Computed values

compound, case, method, remark, "σ_peak (O K-edge absorption, 1st of 4 peaks) [Mb]", O K-edge absorption cross section at the 2nd of 4 peaks [Mb], oxygen K-edge X-ray absorption cross section at peak 3 of 4 [Mb], O K-edge XAS intensity at the top of peak 4 of 4 (as a cross section) [Mb]
amorphous-phase InGaZnO4, "O atom (neighbours Zn at 1.93 Å (which has 4 O), In at 2.06 Å (6 O), In at 2.12 Å (5 O)), pristine, quenched model 2, 1 eV broadening, energies calibrated against the measured ZnO peak", LAK with a full core hole on r²SCAN geometries, not checked against measurements; a learned potential made the glass, 0.84, 0.94, 0.39, 0.36